| crystal | symmetry | system | method | remark | result | observed |
|---|---|---|---|---|---|---|
| D0a Cu3Al | - | - | LDA | doubtful: it includes the strain energy of another functional's geometry | formation energy -0.2 eV per atom | Cu3Al (phase not stated): formation enthalpy = -16.8 kcal/mol (298 K) |
| (11-20)-oriented ordered Cd0.75Hg0.25Se0.25Te0.75 surface | No. 160 | 11.3 Å thick layer | Stillinger-Weber (force field) | - | surface energy 0.6 J/m² | - |
| (0001)-oriented Ag3Cd surface | No. 194 | 9.5 Å thick layer | PBE | - | density of states within about 0.2 eV of the Fermi level 0.449 states/eV per atom | - |
| ordered Ga0.5Al0.5N | No. 156 | neutral Ga self-interstitial, 32-atom cell, μ_i = μ_i(pure element) | SevenNet-l3i5 (machine-learned potential) | - | formation energy 7.5 eV | - |